Calculated properties

PET-OMat-S (machine-learned potential) run on MoNbS2Se2 (space group P-6m2), chlorine substituting for sulfur, site fraction 1/8 (remark: doubtful: it includes the strain energy of another functional's geometry) finished: energy of substitution = -0.90 eV
PBEsol+D3(BJ) run on SnSi2O6 (space group C2), aluminum substituting for tin, site fraction 1/4 (remark: doubtful: it includes the strain energy of another functional's geometry) finished: energy of substitution = -1.89 eV
GGA-PBEsol run on chalcopyrite LiInTe2 (space group I-42d), Sn substituting for In, 1 in 8 (remark: doubtful) finished: energy of substitution = 0.90 eV
GGA-PBEsol run on ordered CoGe0.25Si0.75 (space group R3), copper substituting for cobalt (next to 6 Co, 1 Ge and 6 Si), site fraction 1/16 finished: energy of substitution = 1.42 eV
GGA-PBE run on 1T-hafnium(IV) selenide (space group P-3m1), lutetium substituting for hafnium, site fraction 1/9 (remark: doubtful: it includes the strain energy of another functional's geometry) finished: energy of substitution = 0.08 eV
r²SCAN run on PdPtGe (space group P1), In substituting for Ge (site 1 of 3), 1 in 9 finished: energy of substitution = 0.11 eV
rVV10 run on Ti3WC4 (space group R-3m), hafnium substituting for titanium (site 2 of 2), site fraction 1/12 (remark: doubtful: it includes the strain energy of another functional's geometry) finished: energy of substitution = 0.19 eV
LDA run on rutile-type zirconium(IV) oxide, bismuth substituting for zirconium, site fraction 1/8 (remark: doubtful: it includes the strain energy of another functional's geometry) finished: energy of substitution = 7.98 eV
GGA-PBEsol run on Cu3Au-type Pt3Ti, nickel substituting for platinum, site fraction 1/24 finished: energy of substitution = 0.34 eV
GGA-PBEsol run on SnPbSc2O6 (space group R3), manganese substituting for scandium (site 1 of 2), site fraction 1/6 finished: energy of substitution = 5.57 eV
PBE+D3(BJ) run on ordered In0.25Ga0.75Te0.25Se0.75 (space group P3m1), antimony substituting for selenium (site 2 of 3), site fraction 1/12 finished: energy of substitution = 2.02 eV
MACE-MPA-0 (machine-learned potential) run on GaCu2ScO4 (space group P-3m1), mercury substituting for gallium, site fraction 1/4 finished: energy of substitution = 4.33 eV
r²SCAN run on MoWTaP3 (space group P3m1), zirconium substituting for tantalum, site fraction 1/4 finished: energy of substitution = -0.74 eV
GGA-PBEsol run on Zr2PbMgS6 (space group Pm), tantalum substituting for zirconium, site fraction 1/6 (remark: doubtful) finished: energy of substitution = 2.03 eV
LDA run on BiSb3S2Te4 (space group Cm), N substituting for S (next to 3 Bi), 1 in 6 (remark: doubtful: it includes the strain energy of another functional's geometry) finished: energy of substitution = 2.58 eV
LDA run on Al4P3Sb (space group P1), S substituting for P (site 2 of 3), 1 in 12 (remark: doubtful: it includes the strain energy of another functional's geometry) finished: energy of substitution = -0.11 eV
GGA-PBEsol run on ordered Cd0.25Zn0.75O (space group P3m1), gallium substituting for zinc (site 2 of 3), site fraction 1/12 finished: energy of substitution = -0.78 eV
LDA run on ordered In0.5Al1.5O3 (space group R3), tin substituting for indium, site fraction 1/4 (remark: doubtful: it includes the strain energy of another functional's geometry) finished: energy of substitution = 1.85 eV
GGA-PBEsol run on 3C-carborundum, phosphorus substituting for carbon, site fraction 1/16 finished: energy of substitution = 1.86 eV
LDA run on beta1-AlCu3, nickel substituting for copper (next to 4 Al and 4 Cu), site fraction 1/24 finished: energy of substitution = -0.50 eV
LDA run on SnGeSi (space group P3m1), gallium substituting for germanium (next to 3 Ge and 1 Sn), site fraction 1/8 (remark: doubtful: it includes the strain energy of another functional's geometry) finished: energy of substitution = 0.03 eV
PET-MAD-S 1.6 (machine-learned potential) run on Pb3S2Se (space group I4/mmm), phosphorus substituting for sulfur, site fraction 1/10 finished: energy of substitution = 1.53 eV
r²SCAN run on stannite ZnCu2GeTe4, nickel substituting for copper, site fraction 1/8 finished: energy of substitution = 0.37 eV
GGA-PBE run on Ga3P2As (space group P3m1), iron substituting for gallium (next to 4 P), site fraction 1/12 (remark: doubtful) finished: energy of substitution = 1.65 eV